Gallium-site platinum in chalcopyrite AGS (I-42d, no. 122) (1 in 8) was studied in mBEEF, where its net spin moment of the cell equals 3 μB and its largest spin moment on one atom equals 1.097 μB.
A neutral antimony-site vacancy (site 2 of 2) in ordered AlP0.25As0.25Sb0.5 (P3m1, no. 156) (32-atom cell) was studied in r²SCAN (remark: doubtful), where its net spin moment of the cell equals 0.998 μB and its largest spin moment on one atom equals 0.134 μB.
Oxygen-site nitrogen (site 2 of 4) in TeSO4 (Cc, no. 9) (1 in 16) was studied in r²SCAN+rVV10, where its net spin moment of the cell equals 1 μB and its largest spin moment on one atom equals 0.188 μB.
Bi substituting for Te in Ba2SeTe (R-3m) (1 in 7) was studied in mTASK, where its net spin moment of the cell equals 0.969 μB and its largest spin moment on one atom equals 0.361 μB.